First-principles data

When Al-terminated Al3Ta(110) with an adlayer of O atoms (surface cell area 1.4 nm²) is calculated with optB88-vdW//rev-vdW-DF2 (remark: not checked against measurements; the surface itself rearranges; may be far too high, as forms that rebuild the surface were set aside), the ΔEf per adsorbate at 21.5 nm^-2 vs. O2(g), mean is -4.37 eV.
We ran LAK ΔSCF on r2SCAN geometries on a Ga atom (neighbours O at 1.83, 1.84 and 1.84 Å; H at 1.57 Å; nearest metal Ga at 3.07 Å; 1.57 Å from the defect) at an O vacancy holding two H (charge +2; as one H on metal and a hydroxyl; the missing O was bonded to 2 Ga and 1 Zn; nearest metals Ga at 1.7 Å, Zn at 1.9 Å, Ga at 2.5 Å, Ga at 3.1 Å and In at 3.5 Å) in amorphous indium gallium zinc oxide with an atomic ratio of In:Ga:Zn = 1:3:2 (remark: not checked against measurements; a learned potential made the glass; without the cell's charged background, about 0.2 eV higher per unit of positive charge) and found that its Ga 2p core-level shift (CLS) from the mean Ga binding energy in the pristine film is -0.20 eV.
When P21/c HfO2 with 6.25% of the cations replaced by Ce (polar-phase (111) in-plane lattice, ε∥ = -1%, this phase in its lowest-energy epitaxial orientation, single quasirandom Hf30Ce2O64 supercell) is calculated with PBEsol (remark: not checked against measurements; the monoclinic phase is strongly distorted), the pseudocubic lattice parameter, shortest axis is 5.053 Å, the intermediate edge length of the pseudocubic cell is 5.173 Å and the maximum pseudocubic lattice parameter is 5.376 Å.
When amorphous indium gallium zinc oxide with an atomic ratio of In:Ga:Zn = 1:1:4 (in the absence of defects) is calculated with LAK on r2SCAN geometries (remark: such values missed their lab check; a learned potential made the glass), the mean size of the quadrupole coupling C_Q of ⁶⁷Zn (highest of 4 quenched samples) is 21.8 MHz, the scatter (1σ) of the mean size of the quadrupole coupling C_Q of ⁶⁷Zn (over 4 quenched samples) is 1.4 MHz, the mean size of the quadrupole coupling C_Q of ⁷¹Ga (mean over 4 quenched samples) is 15.1 MHz, the mean size of the quadrupole coupling C_Q of ⁷¹Ga (lowest of 4 quenched samples) is 13.9 MHz, the mean size of the quadrupole coupling C_Q of ⁷¹Ga (highest of 4 quenched samples) is 15.6 MHz and the scatter (1σ) of the mean size of the quadrupole coupling C_Q of ⁷¹Ga (over 4 quenched samples) is 0.8 MHz.
When CH2C(CH2)NCHC(a) → CH2C(CH2)N(a) + CHC(a) at the Si-terminated NiSi2(111) surface is calculated with harmonic transition-state theory on r2SCAN+rVV10//rev-vdW-DF2 (remark: the same calculation in rev-vdW-DF2 missed its lab check on barriers), the decadic logarithm of the forward rate coefficient in s⁻¹ at 200 °C is -0.7, the decadic logarithm of the forward rate coefficient in s⁻¹ at 300 °C is 1.9, the decadic logarithm of the forward rate coefficient in s⁻¹ at 400 °C is 3.8 and the log10(k_rev/s⁻¹) at 300 °C, per site at unit coverages is 4.6.
We ran r2SCAN+rVV10//rev-vdW-DF2 on CH3N* → CH3* + N* on Rh(111) (remark: the same calculation in rev-vdW-DF2 missed its lab check; the slab's lower magnetic state isn't used) and found that its forward activation barrier from the adsorbed reactant is 1.62 eV.
When the second transition state in the aqueous cleavage of the Si-Br bond of SiH3-Br by acid hydrolysis with H3O⁺ (3 further explicit waters, etchant at 1 mol/L, associative path; at this point: Si-Br breaks and H transfer) is calculated with ωB97M-V/SMD//B3LYP-D4, the Wiberg bond index of the Si–Br bond to the leaving group is 0.24, the charge of the central Si in Knizia's intrinsic atomic orbital scheme is 0.93 e and the partial charge on the leaving bromine from intrinsic atomic orbital analysis is -0.69 e.
We ran RPBE ΔSCF on r2SCAN+rVV10 geometries on a surface Cu atom (bonded to 9 Cu, and to 2 C of the adsorbate; 0.1 Å above the adsorbate-free surface's top heavy atom) beside intact adsorbed hexafluoroacetylacetone (enol) on bare Cu(111) slab (adsorbed at an areal density of 1.14/nm²) (remark: its lab check passed, but had no case like this) and found that its Cu 2p3/2 binding energy (referenced to the Fermi level, calibrated to one measured line) is 932.82 eV and its ΔEB(Cu 2p3/2) relative to the substrate line is 0.01 eV.
When interstitial Cu in Ni2Al3 (P-3m1) is calculated with r2SCAN (remark: not checked against measurements), the formation energy above that of the most favorable Cu site, at the Ni-rich extreme where the formation energy of a native defect falls to zero is 0.00 eV, the formation energy above that of the most favorable Cu site, at the Al-rich extreme where the formation energy of a native defect falls to zero is 0.85 eV and the relative formation energy of Cu (most stable site = 0) at chemical potentials midway between the two limits is 0.36 eV.
We ran r2SCAN with semicore states on an O atom (bonded to 3 Ga at 1.85 to 1.87 Å) in amorphous Ga2O3 (defect-free, quenched sample 4) (remark: such values missed their lab check; a learned potential made the glass) and found that its electric quadrupole coupling constant C_Q of the O-17 nucleus is 6.18 MHz.
We ran HSE06 on a complex of oxygen on the carbon site and arsenic on the silicon site (O_C–As_Si) in 4H-silicon carbide (P6_3mc) (4H polytype, charge +2, spin 1/2, on the hexagonal site of C and the quasi-cubic site of Si, about Cs symmetry, nucleus: C with 3 Si at 1.89 to 1.91 Å and 1 As at 1.90 Å, 1.9 Å from the atom with the most spin, mean of 2 alike) and found that its isotropic ¹³C hyperfine coupling constant is 9.12 MHz, its anisotropic ¹³C HFC A_aniso (A∥ = A_iso + 2A_aniso) is 7.91 MHz, its Voronoi spin population of the atom is 0.070 electrons, its l = 0 projected spin population in the atom's PAW sphere is 0.002 electrons and its atomic p spin population ρp (PAW sphere) is 0.035 electrons.
We ran r2SCAN+SOC + Boltzmann transport with a constant mean free path on In2IrLi (Fm-3m) (cell and coordinates from the r²SCAN meta-GGA) (remark: the same calculation in r2SCAN missed its lab check) and found that its ordinary low-field Hall coefficient RH at 295 K (negative for electrons) is 0.758 ×10⁻¹⁰ m³/C.
We ran r2SCAN+rVV10 on a C atom (bonded to 3 H and C) of intact adsorbed MeCHO on bare Ru(0001) slab (adsorbed at an areal density of 0.99/nm²) (remark: at best metastable, as a reacted form is lower) and found that its shortest C-H bond distance is 1.09 Å, its largest bonded C–H distance is 1.10 Å, its length of the C–C bond is 1.51 Å and its vertical position with respect to the top non-H surface atom prior to adsorption is 3.0 Å.
When Sc-substituted wurtzite AlN (8.33% cation-site substitution) ((0001) film, -2% biaxial strain, Al44Sc4N48 SQS cell, homogeneous polarization switching via the h-BN-like structure) is calculated with r2SCAN+rVV10 (remark: not checked against measurements), the ferroelectric switching barrier is 548.7 meV per formula unit and the energy difference between the reversed and initial states at fixed dopant positions is 0.0 meV per formula unit.
When gaseous Mg(OH)2⁺ (doublet, cation of: dihydroxomagnesium) is calculated with ωB97X-D3(BJ), the Mg–O interatomic distance (central atom to ligand) is 1.835 Å and the bond angle ∠(O–Mg–O) is 79 degrees.
We ran rev-vdW-DF2 on NH2NH* → NHNH* + H* on Ir(111) and found that its d(N–H) at the transition state for the bond being cleaved is 1.48 Å, its ν‡ (magnitude of the imaginary frequency, fixed slab) is 1281 cm^-1, its net Bader charge on the adsorbate in the activated complex is -0.26 e and its ZPE(TS) − ZPE(reactant state) is -0.24 eV.
When an isolated pair of neutral Cr and Co atoms (lowest electronic state found) is calculated with scalar-relativistic r2SCAN, the energy of the highest occupied orbital at an internuclear distance of 1.8 Å is -3.44 eV and the energy of the highest occupied orbital at an internuclear distance of 2 Å is -3.51 eV.
We ran LAK ΔSCF on r2SCAN geometries on an O atom (of a hydroxyl; neighbours Ga at 1.87 Å (which has 4 O), Zn at 2.01 Å (5 O); H at 0.968 Å; 0.97 Å from the defect) at interstitial H (charge -1; as a hydroxyl; nearest metals Ga at 2.4 Å, Zn at 2.5 Å, Ga at 2.6 Å, Zn at 2.6 Å and Zn at 3.0 Å) in InGaZnO4 in a low-density amorphous state at 5.24 g/cm³ (remark: a learned potential made the glass; metals trap two of the electrons, and in HSE06 such forms are almost never as stable as charge +1; includes a lasting rearrangement of the glass; without the cell's charged background, about 0.2 eV higher per unit of positive charge) and found that its O 1s core-level shift (CLS) from the mean O binding energy in the pristine film is 1.10 eV.
When the reaction Al* + 3 F* + 2 SiBr4(g) → Al vacancy + AlFBr2(g) + 2 SiFBr3(g) at a top Al atom (originally bonded to 3 F and 3 O) on α-Al2O3(0001) slab with a fluorinated surface holding 10.2 F per nm² (for a reconstructed variant of the surface, lateral cell area 1.37 nm²) is calculated with RPBE//r2SCAN+rVV10 (remark: r2SCAN+rVV10 missed its lab check on which materials etch; the starting site has a lower form; the surface has many rebuilt forms, and lower ones may exist), the overall reaction energy per atom removed is 2.32 eV.
When the reaction O-Mo(NtBu)2(NMe2)* → O-MoH(NtBu)2* + MeN=CH2 (β-hydride elimination; following O-H* + Mo(NtBu)2(NMe2)2 → O-Mo(NtBu)2(NMe2)* + HNMe2; the grafted Mo is bonded to one O of the surface) on SiO2(101) surface (α-cristobalite) bearing 4.9 OH/nm² as single silanols (1.63 nm² surface cell) is calculated with rev-vdW-DF2//r2SCAN+rVV10 (remark: not checked against measurements), the energy barrier is 2.15 eV, the reverse activation barrier measured from the adsorbed final state is 0.51 eV and the overall energy barrier including desorption (largest rise from any state to a later one) is 2.23 eV.
When an isolated neutral Cr–Ni atom pair (lowest state found, referenced to the free atoms) is calculated with scalar-relativistic ωB97M-V (remark: not checked against measurements), the interatomic potential energy U(r) at r = 0.6 Å is 571.7 eV, the interatomic potential energy U(r) at r = 0.7 Å is 313.2 eV, the interatomic potential energy U(r) at r = 0.8 Å is 181.8 eV, the interatomic potential energy U(r) at r = 0.9 Å is 108.4 eV, the interatomic potential energy U(r) at r = 1 Å is 64.45 eV and the interatomic potential energy U(r) at r = 1.1 Å is 38.35 eV.
We ran PBE0-D3(BJ)//ωB97X-D3(BJ) on the gas-phase dissociative electron attachment e⁻ + Ti(tBu)Cl3 → TiCl3⁻ + tBu (remark: not checked against measurements) and found that its thermochemical threshold at 0 K is -0.17 eV.
When interstitial F in wurtzite ZnO (P63mc) is calculated with r2SCAN with HSE06 band edges + a polaron self-interaction correction (remark: a lower state may be missing; such peaks were too low in GaN), the vertical emission energy for radiative electron capture by the 0 state is 0.64 eV.
When a complex of the oxygen self-interstitial and silicon on the hafnium site (O_i–Si_Hf) in polar orthorhombic hafnium oxide (Pca2_1) (ground-state configuration in each charge state) is calculated with HSE06 (remark: not checked against measurements), the relaxation volume in charge state +1 with the Fermi level at the valence band maximum is 5.3 Å^3 and the Ω_rel for q = +1 with EF at the conduction-band minimum is 6.7 Å^3.
We ran PBEsol on perovskite-structured YScO3 (stress-free Pnma crystal, a ≤ b ≤ c along the pseudocubic cell edges) (remark: the same calculation in PBEsol on the r2SCAN+rVV10 structure missed its lab check) and found that its high-frequency dielectric constant along a is 4.85, its high-frequency dielectric constant along b is 4.85 and its cc component of the high-frequency dielectric tensor ε∞ is 4.59.
We ran ωB97M-V//ωB97X-D3(BJ) on the gas-phase dissociation MoOCl(NH2)⁻ → MoOCl⁻ + NH2 (remark: not checked against measurements; a ground state's spin is unsure) and found that its D(0 K) is 3.77 eV.
We ran RPBE//PBE0-D3(BJ) on the gas-phase reaction vtms → Si(CH2)(CH3)2 + C2H4 (vtms: vinyltrimethylsilane, SiC5H12) (remark: not checked against measurements) and found that its ΔH_rxn at 298 K is 180.9 kJ mol⁻¹.
When the etch step (*Si)3SiH + I(g) → (*Si)3Si• + HI(g) (I• taking H) on hydrogen-terminated silicon (111) with one Si-H bond per top-layer atom (1.15 nm² surface cell) is calculated with HSE06-D3(BJ)//r2SCAN+rVV10 (remark: this method missed its lab check on barriers; semilocal DFT tends to lower or remove radicals' barriers; the saddle may be that of another motion), the ΔE‡ relative to the adsorbed reactants is 0.31 eV and the overall energy barrier (largest increase from any state to a subsequent one, including desorption) is 0.58 eV.
We ran r2SCAN on Ge dangling bond with two Ge and one O back bonds near the Ge(001)/HfO2 interface (0.4 Å into the Ge from interface 2, the lower (001) face of Ge against HfO2, total charge +1, reaction: Ge-H + H on an anion → bare Ge + H2) (remark: one path at one site in one model; the end is hardly a minimum; the end differs between HSE06 and r2SCAN; only H's modes are counted; not checked against measurements) and found that its change in forward barrier height due to zero-point energy, for hydrogen is -0.068 eV, its zero-point energy correction to the forward activation energy, with deuterium is -0.048 eV, its zero-point vibrational energy correction to the reverse activation barrier, ordinary hydrogen (¹H) is -0.019 eV, its zero-point vibrational energy correction to the reverse activation barrier, deuterium isotope is -0.014 eV, its reaction-energy shift from zero-point motion for ¹H is -0.049 eV and its difference in zero-point energy between products and reactants, with deuterium is -0.034 eV.
We ran a collision-limit estimate on CCSD(T)//PBE0-D3(BJ) on the gas-phase reaction [GaH2(NH2)]2 → 2 GaH2(NH2) (remark: not checked against measurements) and found that its log10 of the upper limit to the high-pressure-limit rate constant (s⁻¹) at 200 °C is -1.9, its log10 of the upper limit to the high-pressure-limit rate constant (s⁻¹) at 300 °C is 1.8 and its log10 of the upper limit to the high-pressure-limit rate constant (s⁻¹) at 400 °C is 4.4.
We ran r2SCAN-D4//ωB97X-D3(BJ) on gaseous AlH2(NHMe) (name: dihydrido(methylamido)aluminium) (remark: not checked against measurements; the ion is at best metastable) and found that its EA (adiabatic) is 0.04 eV and its negative-ion vertical detachment energy is 0.63 eV.
We ran ωB97M-V/SMD//B3LYP-D4 on the first transition state in the aqueous cleavage of the Zn-O bond of Zn(OH)(H2O)2-OZn(OH)(H2O)2 (a cluster model of an oxide of In, Ga, Zn or Sn, such as IGZO or ITO) by acetic acid (3 further explicit waters, etchant at 1 mol/L, a path on which the metal first binds the new group; at this point: Zn-O forms) and found that its Wiberg bond index of the Zn–O bond to the leaving group is 0.22, its charge of the central Zn in Knizia's intrinsic atomic orbital scheme is 1.55 e and its partial charge on the leaving oxygen from intrinsic atomic orbital analysis is -1.18 e.